With PBE+D3(BJ), we obtain for CuSbCl$_{2}$I$_{2}$ (P3m1) (at p = 3 GPa) a lattice constant a of 4.002 Å, a lattice constant c of 10.99 Å, a density of 5.557 g cm⁻³ and an average nearest-neighbor distance ⟨d$_{NN}$⟩ of 2.757 Å.